Simulation summary

| Compound | System | Functional | Remark | Reaction energy to the adsorbed products, relative to the separated reactants [eV] | E(separated products) − E(separated reactants) [eV] |
|---|---|---|---|---|---|
| non-crystalline Al<sub>2</sub>O<sub>3</sub> with 7.2 surface OH groups per square nanometer | reaction O-H* + MoF6 → O-MoF5* + HF at a full inhibitor layer of bis(dimethylamino)dimethylsilane (bound by SiMe2(NMe2)2 + H* → SiC4H12N* + C2H7N; 1.8 per nm²), 1.11 nm² supercell | r²SCAN+rVV10 | not checked against measurements; one patch of a glass that a learned potential made; the slab has a lower form | -1.94 | -1.14 |